Simulation summary

| compound | symmetry | case | functional | E_vac − E_CBM [eV] |
|---|---|---|---|---|
| YAgSn2S4 | P2/m | (10-1) surface, ending in half a plane of AgSn over S, from the bulk band edges | HSE06 | 3.82 |
| orthorhombic AgInSeS(011) | I212121, #24 | outermost layer Ag, subsurface Se, from the bulk band edges | HSE06 | 4.79 |
| monoclinic Na2ZnB6O11(110) | C2/c, #15 | outermost layer O, subsurface Na, O, B, BO and NaBO2, from the bulk band edges | HSE06 | 0.56 |
| BaTe2 | Pnma | (210) surface, ending in Ba over 2 Te, from the bulk band edges | r²SCAN+rVV10 | 3.50 |
| Pb6CdTeO10 | C2221 | (001) surface, ending in Pb over half a plane of O and O, from the bulk band edges | r2SCAN | 2.89 |
| triclinic hafnium zirconium oxide Hf7ZrO16(001) | P1, #1 | outermost layer 2 O, subsurface 2 O, 2 Hf, 2 Hf, 2 O, 2 O, 2 O, 2 O and 2 Hf, from the bulk band edges | r2SCAN | 3.15 |
| orthorhombic thallium aluminum fluoride Tl2AlF5(100) | Cmcm, #63 | outermost layer a half-occupied layer of Tl, subsurface F, from the bulk band edges | r2SCAN | 2.03 |
| Y3MnGaS7 | P63 | (11-20) surface, ending in Y over YS2, from the bulk band edges | HSE06 | 1.91 |
| cubic titanium vanadium fluoride TiVF6(210) | Fm-3m, #225 | outermost layer F (out of TiVF4), subsurface a half-occupied layer of F, TiVF3 (out of TiVF4) and 2 F, from the bulk band edges | HSE06 | 4.50 |
| orthorhombic Ga2GeO4(010) | Ama2, #40 | outermost layer Ge, subsurface 2 O, from the bulk band edges | r2SCAN | 2.89 |
| hexagonal potassium zinc arsenide KZnAs(11-24) | P63/mmc, #194 | outermost layer KZnAs, subsurface KZnAs, from the bulk band edges | HSE06 | 2.52 |
| alpha-UOF4(11-20) | - | outermost layer 2 F, subsurface F, from the bulk band edges | r2SCAN | 6.87 |